compound	system	method	remark	result
vapor-phase conversion of RhH(CO)3 into RhH2(SiCl3)(CO)3 via SiHCl3 oxidative addition	-	ωB97X-D3(BJ)	-	molar activation entropy from infinitely separated reactants along the singlet reaction path at 1 bar and 298 K -175.6 J/(mol K); zero-point energy correction to the activation enthalpy from separated reactants (singlet pathway) 2.6 kJ/mol
gas-phase abstraction Sc(Me-amd)3 + H → Sc(CH3NC(CH2)NCH3)(Me-amd)2 + H2	Me-amd: N,N'-dimethylacetamidinate	ωB97X-D3(BJ)	-	ΔS‡(298 K, 1 bar) relative to separated reactants on the doublet surface -97.3 J/(mol K); zero-point energy correction to the activation enthalpy from separated reactants (doublet pathway) -5.8 kJ/mol
NbF5 + PH3 → Nb(PH2)F4 + HF (gas-phase protonolysis)	-	ωB97X-D3(BJ)	-	molar activation entropy from infinitely separated reactants along the singlet reaction path at 1 bar and 298 K -147.7 J/(mol K); zero-point energy correction to the activation enthalpy from separated reactants (singlet pathway) -0.1 kJ/mol
vapor-phase conversion of Ir(CH2CHCH2)(CO)2 into IrH(CH2CHCH2)(CH3)(CO)2 via CH4 oxidative addition	-	ωB97X-D3(BJ)	-	molar activation entropy from infinitely separated reactants along the singlet reaction path at 1 bar and 298 K -139.4 J/(mol K); zero-point energy correction to the activation enthalpy from separated reactants (singlet pathway) -1.1 kJ/mol
gas-phase protonolysis Al(CH3CH(CH3)O)(CH3)2 + HBr → Al(CH3CH(CH3)O)(CH3)Br + CH4	-	ωB97X-D3(BJ)	-	molar activation entropy from infinitely separated reactants along the singlet reaction path at 1 bar and 298 K -154.2 J/(mol K); zero-point energy correction to the activation enthalpy from separated reactants (singlet pathway) 1.5 kJ/mol
bimolecular gas-phase exchange InF3 + SiCl(CH3)3 → InClF2 + SiF(CH3)3	-	ωB97X-D3(BJ)	-	molar activation entropy from infinitely separated reactants along the singlet reaction path at 1 bar and 298 K -163.2 J/(mol K); zero-point energy correction to the activation enthalpy from separated reactants (singlet pathway) 3.7 kJ/mol
Rh(NH2)F5 + NH3 → Rh(NH2)2F4 + HF (gas-phase protonolysis)	-	ωB97X-D3(BJ)	spin-contaminated	ΔS‡ at 298 K and 1 bar, quartet path, relative to separated reactants -122.6 J/(mol K); zero-point energy contribution to the activation enthalpy on the quartet path relative to isolated reactants -3.5 kJ/mol
Si(CH3)4 + N2H4 → Si(CH3)3(NHNH2) + CH4 (gas-phase protonolysis)	-	ωB97X-D3(BJ)	-	molar activation entropy from infinitely separated reactants along the singlet reaction path at 1 bar and 298 K -148.0 J/(mol K); zero-point energy correction to the activation enthalpy from separated reactants (singlet pathway) -3.8 kJ/mol
WH(CH3)5 + H2 → WH2(CH3)4 + CH4 (gas-phase protonolysis)	-	ωB97X-D3(BJ)	-	molar activation entropy from infinitely separated reactants along the singlet reaction path at 1 bar and 298 K -135.0 J/(mol K); zero-point energy correction to the activation enthalpy from separated reactants (singlet pathway) 21.4 kJ/mol
bimolecular gas-phase exchange InF3 + SiH(CH3)3 → InHF2 + SiF(CH3)3	-	ωB97X-D3(BJ)	-	molar activation entropy from infinitely separated reactants along the singlet reaction path at 1 bar and 298 K -162.6 J/(mol K); zero-point energy correction to the activation enthalpy from separated reactants (singlet pathway) 2.0 kJ/mol
the gas-phase protolysis RuOF4 + HBr → RuOBrF3 + HF	-	ωB97X-D3(BJ)	-	molar activation entropy from infinitely separated reactants along the singlet reaction path at 1 bar and 298 K -140.6 J/(mol K); zero-point energy correction to the activation enthalpy from separated reactants (singlet pathway) 0.3 kJ/mol
bimolecular gas-phase exchange RuF5 + SiCl4 → RuClF4 + SiCl3F	-	ωB97X-D3(BJ)	-	ΔS‡ at 298 K and 1 bar, quartet path, relative to separated reactants -175.1 J/(mol K); zero-point energy contribution to the activation enthalpy on the quartet path relative to isolated reactants 3.7 kJ/mol